First-principles data

With r2SCAN, we obtain for Cs2Pb2I3Cl2Br (Amm2, orthorhombic) (remark: doubtful: the cell and its end members may not have kept one structure) a formation energy referenced to the Amm2 phases of Cs2Pb2Cl5Br and Cs2Pb2I5Br of 7.645 meV/atom.